compound & symmetry & case & functional & remark & result \\
\hline
TaSi3C4 & Amm2 & Nb substituting for Ta, 1 in 4 & HSE06 & doubtful: it includes the strain energy of another functional's geometry & substitution energy 0.2 eV \\
Ta5W3 & P4/mmm & neutral W-on-Ta antisite (site 2 of 3), 32-atom cell & HSEsol & - & density of states within about 0.4 eV of the Fermi level 0.728 states/eV per atom \\
Rb2AgCl7 & C2/m & (100) surface, 10.0 Å film & LDA & - & calculated band gap 0.6 eV \\
tetragonal Ru-Ir-Co compound RuIr$_4$Co$_3$ & P4/mmm & (110) surface plane, d$_{slab}$ = 5.6 Å & r²SCAN & doubtful & work function 5.0 eV \\
tetragonal V-W compound VW & P4/nmm & (001) surface plane, d$_{slab}$ = 12.2 Å & rev-vdW-DF2 & - & work function 4.4 eV \\
monoclinic Li$_3$Tl$_2$Br$_5$ (lithium thallium bromide) & C2/m & neutral Br vacancy (site 1 of 3), simulation box of 30 atoms & r²SCAN & - & net spin moment of the cell 1 μB; largest spin moment on one atom 0.065 μB \\
orthorhombic MgCdSeTe & I2$_1$2$_1$2$_1$ & - & SOGGA & doubtful & mean electronic relative permittivity 6.572; long-wavelength refractive index (mean over directions) 2.563 \\
tetragonal RbNa$_2$NiO$_2$ (rubidium sodium nickel oxide) & I4/mmm & (100) surface plane, d$_{slab}$ = 4.6 Å & r²SCAN & - & largest spin moment on one atom 0.843 μB \\
tetragonal Ga$_4$P$_2$AsSb & P$\bar{4}$m2 & neutral As-on-Ga antisite defect (next to 2 P and 2 Sb), 32-atom supercell, elemental reference states & SevenNet-l3i5+D3(BJ) (machine-learned potential) & - & formation energy 1.3 eV \\
tetragonal ThIrSi$_3$ (thorium iridium silicide) & I4mm & neutral H interstitial, simulation box of 25 atoms & r²SCAN & - & largest shift of a host atom 0.137 Å \\
hexagonal V$_4$AgGaC$_2$ (vanadium silver gallium carbide) & P$\bar{6}$m2 & (11$\bar{2}$0) surface plane, d$_{slab}$ = 4.3 Å & r²SCAN & - & mean distance to the nearest neighbour 2.116 Å; distance between the film's outermost nuclei 2.935 Å; shortest distance between two atoms 1.915 Å \\
tetragonal Nb-Ir-Rh compound Nb$_2$IrRh & P4/mmm & - & r2SCAN-L & - & density of states within about 0.4 eV of the Fermi level 0.861 states/eV per atom \\
tetragonal SrCoRuGe$_2$ (strontium cobalt ruthenium germanide) & I$\bar{4}$m2 & - & r²SCAN & - & formation energy -0.4 eV/atom \\
Pd3Au & I4/mmm & (100) surface, 9.8 Å film & r2SCAN+SOC & doubtful: it includes the strain energy of another functional's geometry & surface energy 1.7 J/m2 \\
La3GeN & P4/mbm & - & PBEsol & - & density of states within about 0.2 eV of the Fermi level 0.708 states/eV per atom; shear modulus (Hill average) 33.79 GPa; Young's modulus (Hill average) 88.61 GPa; elastic constant C11 115.9 GPa; elastic constant C12 54.87 GPa; elastic constant C13 58.58 GPa \\
alpha-CuP$_2$O$_4$H$_4$ & - & neutral O vacancy (site 2 of 2), simulation box of 44 atoms & r2SCAN+D3(BJ) & - & net spin moment of the cell 4 μB; largest spin moment on one atom 0.730 μB \\
trigonal Sc$_6$Sn$_2$O (scandium tin oxide) & P$\bar{3}$m1 & - & MACE-MPA-0 (machine-learned potential) & - & volume 20 Å³/atom \\
Mn5Ni & P-62m & Al substituting for Ni, 25% Al & HSE06 & - & density of states within about 0.4 eV of the Fermi level 0.717 states/eV per atom \\
monoclinic La-Pd-Au compound La$_2$Pd$_2$Au$_3$ & C2/m & (001) surface plane, d$_{slab}$ = 6.7 Å & SOGGA & - & surface energy 1.4 J/m2 \\
SrAgP & P63/mmc & (11-20) surface, 8.7 Å film & r2SCAN+D4+SOC & doubtful: it includes the strain energy of another functional's geometry & surface energy 1.0 J/m2 \\
ScAlN2 & P4/nmm & (110) surface, 10.8 Å film & optB88-vdW & - & calculated band gap 0.9 eV \\
monoclinic Ti$_8$AlSb$_2$ (titanium aluminum antimonide) & C2/m & (110) surface plane, d$_{slab}$ = 11.8 Å & HISS & - & density of states within about 0.2 eV of the Fermi level 0.582 states/eV per atom \\
tetragonal La-Rh-Ni-Ga compound LaRhNiGa$_2$ & P4/nmm & (100) surface plane, d$_{slab}$ = 8.5 Å & BEEF-vdW & - & work function 4.0 eV \\
monoclinic Ir-Ni compound IrNi$_5$ & C2/m & (110) surface plane, d$_{slab}$ = 12.8 Å & PBEsol & - & density of states within about 0.2 eV of the Fermi level 1.686 states/eV per atom; spin polarisation near the Fermi level -35.00 %; largest spin moment on one atom 0.657 μB \\
monoclinic UCu$_2$P$_2$O$_{10}$ & C2/m & neutral O vacancy (site 1 of 4), 30-atom supercell, elemental reference states & HSE06 & doubtful: it includes the strain energy of another functional's geometry & formation energy 4.9 eV \\
tetragonal Ba-Zn-In-Sn compound BaZn$_2$InSn & P4/nmm & - & HSE06 & - & density of states within about 0.2 eV of the Fermi level 0.287 states/eV per atom \\
monoclinic Nb$_2$WS$_6$ (niobium tungsten sulfide) & C2/m & - & r²SCAN & doubtful: it includes the strain energy of another functional's geometry & formation energy -1.0 eV/atom \\
tetragonal GaGe$_2$Bi & I$\bar{4}$2d & (110) surface plane, d$_{slab}$ = 8.5 Å & HSEsol & - & density of states within about 0.2 eV of the Fermi level 0.087 states/eV per atom \\
triclinic Sn$_4$GeSi$_7$ & P1 & Al atom occupying a Sn lattice site (site 2 of 4), sublattice concentration 1/12 & r²SCAN & - & density of states within about 0.4 eV of the Fermi level 0.061 states/eV per atom \\
Sr7Au3 & P63mc & Ba substituting for Sr (site 1 of 3), 7.14% Ba & mBEEF & - & density of states within about 0.4 eV of the Fermi level 0.808 states/eV per atom \\
monoclinic H$_4$CoO$_2$Br$_2$ & C2/m & neutral Kr interstitial, simulation box of 27 atoms & LDA & - & net spin moment of the cell 8.999 μB; largest spin moment on one atom 2.402 μB \\
TiNb3C2N2 & I4/mmm & - & HISS & - & calculated band gap 0.0 eV \\